DFT results

hydroxylated anatase TiO2(001) surface (4.7 terminal OH/nm²), O atom (in C6H15O3Ti; bonded to C and Ti) of the adsorbed product of the step O-Ti(OiPr)3* + H2O → O-Ti(OH)(OiPr)2* + iPrOH (earlier: Ti(OiPr)4 binds at O-H and loses OiPr as iPrOH), θ = 0.78 nm⁻² by r2SCAN+rVV10 (remark: the real surface's full reconstruction is left out; the product may have lower forms) => length of the O–C bond 1.42 Å, length of the O–Ti bond 1.76 Å, height relative to the topmost heavy atom of the surface before adsorption 2.1 Å